Simulation summary

According to a calculation of effective masses (r²SCAN on HSE06's structure, without spin-orbit coupling), AsI5Sr4 (space group No. 12) (remark: or more) has a maximum eigenvalue of the hole effective-mass tensor of 50 m₀.

At the DFT (r2SCAN) level, Ba2In2O5 (space group No. 46) (remark: or more) shows a maximum eigenvalue of the hole effective-mass tensor of 50 m₀.

According to r²SCAN+rVV10, CdClSbSe2 (space group No. 62) has a maximum eigenvalue of the hole effective-mass tensor of 3.35 m₀, a vertical energy spacing from the valence band edge to the next band below of 0.20 eV, a minimum VB1–VB2 splitting over states near the VBM of 0.00 eV and a depth of the highest opposite-spin valence state below the valence band maximum of 0.00 eV.

At the DFT (r2SCAN) level, IrSb2 (space group No. 14) shows a maximum eigenvalue of the hole effective-mass tensor of 0.88 m₀, a vertical energy spacing from the valence band edge to the next band below of 0.85 eV, a minimum VB1–VB2 splitting over states near the VBM of 0.47 eV and a depth of the highest opposite-spin valence state below the valence band maximum of 0.00 eV.

At the DFT (r2SCAN) level, Bi2O6Sr (space group No. 162) shows a maximum eigenvalue of the hole effective-mass tensor of 9.53 m₀, a vertical energy spacing from the valence band edge to the next band below of 0.42 eV, a minimum VB1–VB2 splitting over states near the VBM of 0.08 eV and a depth of the highest opposite-spin valence state below the valence band maximum of 0.00 eV.

At the a calculation of effective masses (r²SCAN on HSE06's structure, without spin-orbit coupling) level, K2PdC2 (space group P-3m1) (remark: or more) shows a maximum eigenvalue of the hole effective-mass tensor of 50 m₀.

According to r²SCAN+rVV10, ClO2SbSr (space group No. 63) (remark: or more) has a maximum eigenvalue of the hole effective-mass tensor of 50 m₀.